Simulation summary

pristine TiN(100) against an amorphous SiO2 surface carrying 4.1 OH groups per nm², initial uptake of bis(cyclopentadienyl)dihydridomolybdenum after the inhibitor acetylacetone (enol) (100 Pa; a layer with a one-molecule gap in each cell wherever it stays), precursor pressure of 10 Pa
functional: transition-state theory on optB88-vdW//r2SCAN+rVV10 (no better than guessing on published processes)
remark: r2SCAN+rVV10 missed its lab check on sticking probabilities; first steps on ideal surfaces, not a film's selectivity; one patch of a glass that a learned potential made; the limits are for a further step that takes 1 s or no time; the slab has a lower form; this approach missed its lab check on selectivity; uptake on SiO2 may be too high; uptake on TiN(100) may be too low
lower limit of log10 of the uptake rate on TiN(100) over that on SiO2 (150 °C): -42.3
lower limit of log10 of the uptake rate on TiN(100) over that on SiO2 (250 °C): -34.0
lower limit of log10 of the uptake rate on TiN(100) over that on SiO2 (350 °C): -26.9
upper limit of log10 of the uptake rate on TiN(100) over that on SiO2 (150 °C): -31.5
upper limit of log10 of the uptake rate on TiN(100) over that on SiO2 (250 °C): -25.5
upper limit of log10 of the uptake rate on TiN(100) over that on SiO2 (350 °C): -21.5